First-principles data

Q: What does r2SCAN+rVV10 shifted to the HSE06 gap give for C₁₅H₉BrCl₂O (space group P1̄, triclinic)?
A: The refractive index n at 19° from [010] (λ = 589 nm) is 1.64, the n(589 nm) at 20° from the a axis is 1.97 and the refractive index at 589 nm at 33° to the c axis is 2.57.